r2SCAN+rVV10 predicts that Ta-terminated ε-TaN-structured TaN(0001) with a W(110) overlayer has an ideal work of separation (W_sep) of 6.27 J/m², a work of adhesion W_ad (at most 2γ_metal) of 6.27 J/m², a wetting angle of 53.0 ° and an interfacial separation of 2.26 Å.
r2SCAN+rVV10 gives double-layer CrCu2S4 (remark: this method failed a lab check: work of separation) an interfacial work of separation of 0.327 J/m².
r2SCAN+rVV10 gives tetragonal Ba2ZrO4(001) deposited on cubic PbS(100) a separation work of 0.947 J/m², a minimum interfacial distance of 2.69 Å and an interface dipole potential step ΔV of -2.26 eV.
r2SCAN+rVV10 gives hexagonal Pt2Si3(0001) deposited on fcc Au(111) a separation work of 2.19 J/m², a minimum interfacial distance of 2.37 Å and a CPD of -1.11 eV.